{"formula": "orthorhombic H2OSe", "sg": "Pca2_1, #29", "case": "under 1.5 GPa", "xc": "HSE06+D3", "distance from selenium to the furthest atom in its first coordination sphere [angstrom]": 1.479, "change in cell volume [%]": -12.17}
{"formula": "orthorhombic ClScSe", "sg": "Pmmn, #59", "xc": "rev-vdW-DF2", "polycrystalline shear modulus in the Voigt-Reuss-Hill approximation [GPa]": 17.75, "VRH-averaged elastic modulus E [GPa]": 44.74, "νH": 0.260}
{"formula": "trigonal C5Si2Ta2Ti", "sg": "P3m1, #156", "case": "under 15 GPa", "xc": "HSE", "DOS near EF (about ±0.2 eV) [states/eV per atom]": 0.218}
{"formula": "Ta3Mo5", "sg": "Imm2", "xc": "r2SCAN+SOC", "remark": "doubtful: it includes the strain energy of another functional's geometry", "formation enthalpy [eV per atom]": -0.17}